I-42m Cu2CdSnTe4(101) deposited on R-3m RbErO2(0001) by r2SCAN+rVV10 => work of separation (WoS) 0.47 J m-2, shortest interatomic distance across the interface 3.62 angstrom, potential step due to the interface dipole 3.35 eV
Cmcm CrB(010) deposited on R3m InGaZnO4(11-20) by r2SCAN+rVV10 => shortest interatomic distance across the interface 1.90 angstrom, potential step due to the interface dipole 0.11 eV
R-3m SrCN2(01-12) deposited on Pmc2_1 InGaN2(100) [wurtzite (11-20)] by r2SCAN+rVV10 => work of separation (WoS) 0.95 J m-2, shortest interatomic distance across the interface 2.04 angstrom, potential step due to the interface dipole -2.16 eV
crystalline TaTiN2/a-ZrO2 stack, with 7 O/nm² at the interface by r²SCAN (remark: a learned potential made the glass; this method failed its lab check) => metal gate effective work function 4.944 eV
Se in place of Ge or Si at the interface of Si0.5Ge0.5 on Ge(001), 1.55×10¹⁴ per cm² by HSE (remark: the alloy is an ordered stand-in) => total energy with the impurity replacing Ge in the interior of Ge minus that with it at the main interface site 0.18 eV, impurity energy on the Ge sublattice in the first atomic plane of Si0.5Ge0.5, referenced to the principal interfacial site 0.00 eV, energy change on moving the impurity from the main interface site to the Ge site in the second atomic layer of Si0.5Ge0.5 0.00 eV, relative energy (Ge site in bulk-like Si0.5Ge0.5 vs. main interface site) -0.04 eV
SnSe on ZnPS3 by r2SCAN+rVV10 => interface binding energy 16.14 meV/Å², d_interlayer 3.465 angstrom, interface dipole barrier 0.065 eV
In0.125Al0.125Ga0.75As0.375P0.625/Ge heterojunction (substrate: GaAs(110)) by HSE06 + spin-orbit coupling => valence band lineup (In0.125Al0.125Ga0.75As0.375P0.625 measured from Ge) -0.866 eV, calculated band gap Eg of In0.125Al0.125Ga0.75As0.375P0.625 1.810 eV, calculated band gap Eg of Ge 0.711 eV
Mg0.3125Cd0.6875Se/CdSe0.8125S0.1875 heterojunction (substrate: ZnTe(001)) by HSE06 + spin-orbit coupling => conduction band lineup (CdSe0.8125S0.1875 measured from Mg0.3125Cd0.6875Se) -0.334 eV, valence band lineup (Mg0.3125Cd0.6875Se measured from CdSe0.8125S0.1875) -0.129 eV, calculated band gap Eg of Mg0.3125Cd0.6875Se 1.937 eV, calculated band gap Eg of CdSe0.8125S0.1875 1.474 eV
P4/mmm TiAlN2(001) [rock salt (100)] deposited on I4mm Pb2ZrTiO6(110) [perovskite (100)] by r2SCAN+rVV10 (remark: this method failed a lab check: work of separation) => work of separation (WoS) 3.41 J m-2
IrGa on diamond(001) by r2SCAN with HSE06 band edges (remark: this method failed its lab check) => Schottky barrier height for electrons 4.67 eV, Schottky barrier height for holes 0.63 eV
ScRe2/4H-SiC(000-1) interface by r2SCAN with HSE06 band edges (remark: this method failed its lab check) => Schottky barrier height for electrons 0.97 eV, Schottky barrier height for holes 2.16 eV
P6_3mc AlN(10-10)/Fm-3m GeTe(100) heterojunction by r2SCAN+rVV10 with HSE06 band edges => valence band lineup (AlN measured from GeTe) -3.14 eV, conduction band lineup (AlN measured from GeTe) 2.23 eV